When KBaSb (F-43m) (temperature: 900, bands: hse06, carriers: holes, doping: 19) is calculated with strained cells' stresses (r2SCAN), the longitudinal elastic modulus (AMSET input) is 34 GPa.
We ran strained cells' stresses (r2SCAN) on NaCuSb2 (Pna2_1) (temperature: 900, bands: hse06, carriers: electrons, doping: 19) and found that its longitudinal elastic modulus (AMSET input) is 85 GPa.